DFT results

In8P7As (R3m) / PET-OMAD-S (machine-learned potential) / volume per atom: 25.8 Å3/atom
Bi2O2S (Pnnm), under 8 GPa / B1WC / calculated band gap: 1.54 eV